Simulation summary

We ran GGA-PBEsol on Na₅AuBrCl₃ in Cm (remark: doubtful) and found that its hole mass (harmonic mean over directions) is 1.091 m_e.
We ran r²SCAN on the (110) surface of VNiGa in I4mm (15.1 Å film) and found that its density of states within about 0.2 eV of the Fermi level is 0.805 states/eV per atom.
We ran r²SCAN on a Sb dopant on an In site in alpha-copper indium diselenide (1 in every 8 substituted) and found that its substitution energy is 2.09 eV.
When a neutral missing O atom in IrO₃ (iridium trioxide) in R3̄c (calculated in a cell of 32 atoms) is calculated with r²SCAN, the density of states within about 0.4 eV of the Fermi level is 0.564 states/eV per atom.